First-principles data

When trigonal BAl3N2P2 [P3m1] is calculated with HSE06 hybrid DFT, the density of states N(E) averaged over approximately EF ± 0.2 eV is 0.057 states/eV per atom.
When tetragonal Ti2FeIr2CuGa2 [P-4m2] (under biaxial strain of -1.5% in the (001) plane, other dimensions fixed) is calculated with AM05, the density of states N(E) averaged over approximately EF ± 0.2 eV is 0.534 states/eV per atom, the spin polarization around the Fermi energy is 18.75 % and the largest atomic spin magnetic moment is 0.333 μ_B.
When InB2NSb2 [P3m1] (on the lattice of GaB2NSb2) is calculated with DFT-LDA, the density of states N(E) averaged over approximately EF ± 0.2 eV is 0.069 states/eV per atom.
We ran AM05 on La4Ge2SSe [Cmmm] and found that its density of states N(E) averaged over approximately EF ± 0.2 eV is 0.299 states/eV per atom.
When HfGe2 [Cmcm] (+1.5% uniaxial strain along [100]) is calculated with DFT (PBEsol), the density of states N(E) averaged over approximately EF ± 0.2 eV is 0.275 states/eV per atom, the elastic strain energy is 1.738 meV per atom and the longitudinal stress in uniaxial tension (+) or compression (−) is 2.308 GPa.
We ran r2SCAN-L on monoclinic W2Au [C2/m] and found that its density of states N(E) averaged over approximately EF ± 0.2 eV is 0.702 states/eV per atom.
When Pb2FeBiO6 [Fm-3m] is calculated with AM05, the density of states N(E) averaged over approximately EF ± 0.2 eV is 0.216 states/eV per atom, the spin polarization around the Fermi energy is -83.04 % and the largest atomic spin magnetic moment is 2.353 μ_B.
When monoclinic Ca2N2Br [C2/c] is calculated with LAK (remark: doubtful: the average over energy may be far from the value at the Fermi level itself, and can even change the other way), the density of states N(E) averaged over approximately EF ± 0.2 eV is 0.323 states/eV per atom.
When Au2Ag3NiIn2 [Amm2] is calculated with r2SCAN meta-GGA, the density of states N(E) averaged over approximately EF ± 0.2 eV is 0.357 states/eV per atom.
When monoclinic MnCoPd2Ni2 [P2/m] (-0.75% uniaxial deformation along [010]) is calculated with r2SCAN meta-GGA, the density of states N(E) averaged over approximately EF ± 0.2 eV is 0.627 states/eV per atom, the spin polarization around the Fermi energy is -52.02 %, the largest atomic spin magnetic moment is 3.733 μ_B, the elastic strain energy is 0.325 meV per atom and the longitudinal stress in uniaxial tension (+) or compression (−) is -1.228 GPa.
When orthorhombic Ba2ZnMg [Imm2] (in the Ba2ZnAl lattice) is calculated with HSE06 hybrid DFT (remark: doubtful), the density of states N(E) averaged over approximately EF ± 0.2 eV is 0.892 states/eV per atom.
We ran MS-B86bl on cubic CrMn2Cu [Fm-3m] (remark: doubtful) and found that its density of states N(E) averaged over approximately EF ± 0.2 eV is 0.643 states/eV per atom, its mean Fermi velocity ⟨vF⟩ is 4.308 10⁵ m/s, its spin polarization around the Fermi energy is -14.81 % and its largest atomic spin magnetic moment is 3.631 μ_B.
When trigonal Ti2ZrSe2Te4 [P3m1] is calculated with DFT (PBEsol), the density of states N(E) averaged over approximately EF ± 0.2 eV is 0.698 states/eV per atom.
When monoclinic Y5Ga4 [C2/m] is calculated with rSCAN, the density of states N(E) averaged over approximately EF ± 0.2 eV is 0.647 states/eV per atom.
When Pd3Ag2 [P4/mmm] is calculated with DFT-LDA, the density of states N(E) averaged over approximately EF ± 0.2 eV is 0.848 states/eV per atom.
We ran AM05 on monoclinic NiAu2CuSn4 [C2/m] and found that its density of states N(E) averaged over approximately EF ± 0.2 eV is 0.348 states/eV per atom.